Computed values

When WCaO4 (I4_1/a) is calculated with M06-SX, the calculated band gap is 6.5 eV.

When the (0 0 1) surface of VGe2O6 (C2/c) (5.2 Å film) is calculated with DFT (LDA), the net magnetic moment is 0.0 μB/atom.

We ran GFN1-xTB (tight binding) on a neutral tungsten vacancy (V_W) (next to 3 S and 3 Se) in W3NbS6Se2 (Imm2) (24-atom cell) and found that its density of states within about 0.4 eV of the Fermi level is 0.525 states/eV per atom.

We ran optB86b-vdW on VSn3S4Te4 (P3m1) and found that its density of states within about 0.4 eV of the Fermi level is 0.537 states/eV per atom, its spin polarisation near the Fermi level is 26.26 % and its largest spin moment on one atom is 1.338 μB.

When a (110) thin film of NbTaSi (about 9 Å thick ({112} on the underlying tetragonal axes), with Zr for the outermost Ta) is calculated with hybrid DFT (HSE06), the work function is 3.5 eV.

We ran DFT (r2SCAN) on the (1 1 0) surface of Sr2OTe (Cmcm) (4.1 Å film) and found that its surface energy is 0.6 J/m2.

We ran DFT-PBEsol on the (0001) surface of GaCu3Au3 (P6_3/m) (11.2 Å film) and found that its surface energy is 1.1 J/m2.

When a chlorine substitutional on selenium (Cl_Se) (site 1 of 4) in SnCdAg2Se4 (Pm) (6.25% Cl) is calculated with hybrid DFT (HSE06), the calculated gap between filled and empty levels is 0.000 eV.

We ran DFT (r2SCAN) on BaIrPtS2O4 (C2) (remark: doubtful: the cell and its end members may not have kept one structure) and found that its energy of mixing from BaIrPtO6 and BaIrPtS6 in the P312 structure is 37.49 meV/atom.

When the (0 1 0) surface of AgLa2Si (P2_1/m) (6.6 Å film) is calculated with hybrid DFT (HSE06), the calculated band gap is 0.0 eV.

When the (1 1 0) surface of AlAu2 (Fm-3m) (17.0 Å film) is calculated with DFT-PBEsol, the surface energy is 1.0 J/m2.

When ordered Mo0.5W0.5Ni4 (P2/m) is calculated with DFT-PBEsol, the volume is 12 Å³/atom.

We ran hybrid DFT (HSE06) on a neutral platinum vacancy (V_Pt) in Sn3PtBa (I4mm) (25-atom cell, from the pure elements) (remark: doubtful: it includes the strain energy of another functional's geometry) and found that its formation energy is 2.5 eV.

When a nitrogen substitutional on carbon (N_C) (site 4 of 6) in Sn3Si5C6Ge2 (P1) (1 in 12) is calculated with DFT-PBEsol, the substitution energy is -0.8 eV.

When the (1 1 0) surface of Ni2PtSc3 (P4/mmm) (9.0 Å film) is calculated with HISS, the work function is 3.6 eV.

When a germanium substitutional on tin (Ge_Sn) (site 1 of 3) in Sn3Al2Zn3N8 (Pm) (1 in 6) is calculated with DFT (r2SCAN), the lattice constant a is 5.722 Å, the lattice constant b is 3.312 Å, the lattice constant c is 10.63 Å, the mean distance from the doped site to its 4 nearest neighbours is 1.869 Å and the change in volume per atom is -2.630 %.

We ran DFT-PBEsol on I substituting for Te in CuAlSTe (Cc) (1 in 10) and found that its substitution energy is 1.3 eV.

We ran HSE12s on the (110) surface of ZnSnBi2 (I-42d) (9.1 Å film) and found that its calculated band gap is 0.2 eV.

We ran DFT (r2SCAN) on Pd9Te16N2 (C2/m) (close pair) and found that its density of states within about 0.4 eV of the Fermi level is 0.473 states/eV per atom and its interaction energy of the pair (negative for attraction) is -0.547 eV.

When Cd3BeTe4 (P-43m) is calculated with DFT (r2SCAN), the shear modulus (Hill average) is 18.06 GPa, the Young's modulus (Hill average) is 47.73 GPa, the elastic constant C11 is 60.33 GPa, the elastic constant C12 is 36.80 GPa, the elastic constant C44 is 24.06 GPa and the Poisson's ratio (Hill average) is 0.322.

When neutral antisite mercury on the tellurium sublattice (Hg_Te) (next to 1 Hg and 3 Mg) in ordered Hg0.5Mg0.5Te (R3m) (28-atom cell, from the pure elements) is calculated with DFT-PBEsol, the formation energy is 2.1 eV.

When Y5N (R-3m) is calculated with DFT (r2SCAN), the lattice constant a is 3.538 Å and the lattice constant c is 44.75 Å.

We ran DFT-PBEsol on the (010) surface of Ca2AlSi (Amm2) (6.6 Å film) and found that its work function is 3.4 eV.

When Mo substituting for Nb (site 1 of 3) in Nb3V2C2N3 (P3m1) (1 in 12) is calculated with DFT (r2SCAN), the lattice constant a is 2.910 Å, the lattice constant c is 13.86 Å, the mean distance from the doped site to its 6 nearest neighbours is 2.198 Å and the change in volume per atom is -0.541 %.

We ran hybrid DFT (HSE06) on neutral antisite boron on the silicon sublattice (B_Si) in Fe6BSi2 (P31m) (27-atom cell, from the pure elements) (remark: doubtful: it includes the strain energy of another functional's geometry) and found that its formation energy is 0.3 eV.

When the (1 1 0) surface of AuCa2N (Cmcm) (10.3 Å film) is calculated with DFT (r2SCAN), the electron affinity is 2.4 eV.

When MoSi3C4 (Fmm2) is calculated with GAM, the density of states within about 0.4 eV of the Fermi level is 0.140 states/eV per atom, the spin polarisation near the Fermi level is 82.54 % and the largest spin moment on one atom is 1.640 μB.

When Pd substituting for Cu in AgCu2PS4 (Pmn21) (6.25% Pd) is calculated with DFT (r2SCAN), the net spin moment of the cell is 1 μB and the largest spin moment on one atom is 0.412 μB.

We ran DFT (r2SCAN) on neutral antisite nickel on the ruthenium sublattice (Ni_Ru) in NiRu2Ba3O9 (P-3m1) (30-atom cell, from the pure elements) (remark: not the ground state) and found that its formation energy is 2.6 eV.

We ran mBJ on a neutral O vacancy (next to 2 Sn and 1 Zr) in HfZrSn2O8 (Pm) (24-atom cell) and found that its calculated widest gap near the Fermi level is 2.351 eV and its calculated gap between filled and empty levels is 2.351 eV.

We ran hybrid DFT (HSE06) on Mg substituting for Zr in c-Zr3N4 (I-43d) (1 in 12) (remark: doubtful) and found that its substitution energy is 5.7 eV.

We ran DFT (r2SCAN) on the (11-20) surface of ZnAgPdCa (R3m) (8.8 Å film) and found that its surface energy is 1.0 J/m2.